Task: estimate the DFT (r2SCAN) result for MnPd9Te2 in P4/mmm, no. 123.
Answer: shortest Mn–Pd distance 2.77 Å, Pd–Pd nearest-neighbor distance 2.77 Å and shortest Pd–Te distance 2.80 Å

Q: What does DFT (r2SCAN) give for FePt3Cu2 in Cmmm, no. 65?
A: The shortest Fe–Pt distance is 2.61 Å and the shortest Pt–Cu distance is 2.63 Å.

Q: What does DFT (r2SCAN) give for YZr5N6 in C2/m, no. 12?
A: The shortest Zr–N distance is 2.27 Å and the shortest Y–N distance is 2.36 Å.

Q: What does DFT (r2SCAN) give for Sc2ZrRh in Imm2, no. 44?
A: The shortest Zr–Rh distance is 2.66 Å and the shortest Sc–Rh distance is 2.68 Å.

Q: What does r2SCAN+rVV10 give for NbOBr2 in C2?
A: The shortest Nb–O distance is 1.82 Å and the shortest Nb–Br distance is 2.58 Å.

Task: estimate the DFT (r2SCAN) result for RbPdTeO6 in P312, no. 149.
Answer: shortest Te–O distance 1.94 Å, shortest Pd–O distance 1.98 Å and shortest Rb–O distance 2.89 Å

Task: estimate the DFT (r2SCAN) result for Ca2Au in Pnma, no. 62.
Answer: shortest Ca–Au distance 3.03 Å

Task: estimate the r2SCAN+U result for K2PuCl6 in C2/m.
Answer: shortest Pu–Cl distance 2.60 Å and shortest K–Cl distance 3.14 Å

Q: What does r2SCAN+rVV10 give for Ba3Bi5 in Fdd2, no. 43?
A: The Bi–Bi nearest-neighbor distance is 3.10 Å and the shortest Ba–Bi distance is 3.59 Å.

Task: estimate the DFT (r2SCAN) result for Sc2IrCu in P4/mmm, no. 123.
Answer: shortest Sc–Cu distance 2.79 Å and shortest Sc–Ir distance 2.79 Å

Q: What does r2SCAN+rVV10 give for SrAu3Sb2 in P-1, no. 2?
A: The shortest Au–Sb distance is 2.66 Å and the shortest Sr–Au distance is 3.23 Å.

Task: estimate the r2SCAN+rVV10 result for K3BiPu3Se8 in R-3m, no. 166.
Answer: shortest Pu–Se distance 2.88 Å, shortest Bi–Se distance 2.96 Å and shortest K–Se distance 3.29 Å

Q: What does DFT (r2SCAN) give for Ag2PO4 in P-1, no. 2?
A: The shortest P–O distance is 1.51 Å and the shortest Ag–O distance is 2.11 Å.

Task: estimate the DFT (r2SCAN) result for Ba5Sn2 in Ibam, no. 72.
Answer: shortest Ba–Sn distance 3.58 Å and Ba–Ba nearest-neighbor distance 3.86 Å

Q: What does DFT (r2SCAN) give for Mn2Ir5GaB2 in P4/mbm, no. 127?
A: The shortest Ir–B distance is 2.15 Å, the shortest Ir–Ga distance is 2.56 Å and the shortest Mn–B distance is 2.61 Å.

Task: estimate the r2SCAN+rVV10 result for AgHgCl in Pmn21.
Answer: shortest Ag–Cl distance 2.55 Å and shortest Ag–Hg distance 2.80 Å

Q: What does DFT (r2SCAN) give for Ca3RhIn3Ge2 in P-62m, no. 189?
A: The shortest Rh–In distance is 2.82 Å, the shortest In–Ge distance is 2.84 Å and the shortest Ca–Rh distance is 3.04 Å.

Task: estimate the DFT (r2SCAN) result for Nb3Fe8Rh in P3m1, no. 156.
Answer: Fe–Fe nearest-neighbor distance 2.38 Å, shortest Nb–Fe distance 2.72 Å and shortest Fe–Rh distance 2.75 Å

Task: estimate the DFT (r2SCAN) result for NaAlTa(PO4)3 in R3c, no. 161.
Answer: shortest P–O distance 1.50 Å, shortest Al–O distance 1.88 Å, shortest Ta–O distance 1.94 Å and shortest Na–O distance 2.35 Å

Q: What does DFT (r2SCAN) give for Nb14PtSn in Cmmm, no. 65?
A: The Nb–Nb nearest-neighbor distance is 2.80 Å, the shortest Nb–Pt distance is 2.83 Å and the shortest Nb–Sn distance is 2.87 Å.

Q: What does DFT (r2SCAN) give for AgRhS2 in R3m, no. 160?
A: The shortest Rh–S distance is 2.36 Å and the shortest Ag–S distance is 2.42 Å.

Task: estimate the DFT (r2SCAN) result for Fe3Pd13 in Amm2, no. 38.
Answer: shortest Fe–Pd distance 2.60 Å and Pd–Pd nearest-neighbor distance 2.66 Å

Q: What does DFT (r2SCAN) give for La2Ga3 in Cmce, no. 64?
A: The Ga–Ga nearest-neighbor distance is 2.68 Å and the shortest La–Ga distance is 3.19 Å.

Task: estimate the DFT (r2SCAN) result for Th2Rh5Ge2 in P4/mmm, no. 123.
Answer: shortest Rh–Ge distance 2.39 Å, Rh–Rh nearest-neighbor distance 2.97 Å and shortest Th–Rh distance 2.97 Å

Task: estimate the DFT (r2SCAN) result for Pd5AlSb in P4/mmm, no. 123.
Answer: shortest Pd–Sb distance 2.66 Å, shortest Pd–Al distance 2.72 Å and Pd–Pd nearest-neighbor distance 2.72 Å

Q: What does DFT (r2SCAN) give for CuAl2S4 in Fd-3m, no. 227?
A: The shortest Cu–S distance is 2.27 Å and the shortest Al–S distance is 2.41 Å.

Task: estimate the DFT (r2SCAN) result for Ca3PdAl3 in C2/m, no. 12.
Answer: shortest Pd–Al distance 2.48 Å, Al–Al nearest-neighbor distance 2.73 Å, shortest Ca–Pd distance 3.14 Å and shortest Ca–Al distance 3.18 Å

Task: estimate the DFT (r2SCAN) result for 9R-BaIrO3 in R-3m, no. 166.
Answer: shortest Ir–O distance 2.01 Å and shortest Ba–O distance 2.89 Å

Task: estimate the r2SCAN+rVV10 result for Rb3Ce2PaS6 in C2/m, no. 12.
Answer: shortest Pa–S distance 2.79 Å, shortest Ce–S distance 2.89 Å and shortest Rb–S distance 3.30 Å

Q: What does DFT (r2SCAN) give for LaAlO3 in C2/c?
A: The shortest Al–O distance is 1.74 Å and the shortest La–O distance is 2.29 Å.

Task: estimate the DFT (r2SCAN) result for LaNiCuSn2 in P4/nmm.
Answer: shortest Ni–Sn distance 2.55 Å, shortest Cu–Sn distance 2.57 Å and shortest La–Ni distance 3.31 Å

Q: What does DFT (r2SCAN) give for Y6As5Se in C2/m, no. 12?
A: The shortest Y–As distance is 2.86 Å and the shortest Y–Se distance is 2.95 Å.